formula  symmetry  theory  largest local spin magnetic moment μ_spin [μ_B]
cubic Ba2RuSnO6  Fm-3m  r²SCAN  1.531